Calculated properties

We ran r²SCAN on Lu2AgCuSe4 [P2/m, no. 10] and found that its ΔHf is -1.35 eV per atom.